DFT results

Calculations on an In atom (bonded to 6 O; 3.92 Å from the defect) at interstitial H (charge -1; as a hydroxyl; nearest metals Zn at 2.2 Å, Zn at 2.3 Å, In at 2.5 Å, In at 2.6 Å and In at 2.7 Å) in amorphous InGaZnO4 quenched at 270 K/ps with r²SCAN (remark: not checked against measurements; a learned potential made the glass; metals trap two of the electrons, and in HSE06 such forms are almost never as stable as charge +1; includes a lasting rearrangement of the glass; without the cell's charged background, about 0.2 eV higher per unit of positive charge; with the core hole its sign may differ) yield an In 1s XPS binding energy shift (initial-state approximation) referenced to the mean of all In sites in the defect-free film of -0.12 eV and an initial-state In 1s core-level binding energy shift relative to the same atom in the defect-free structure of -0.10 eV.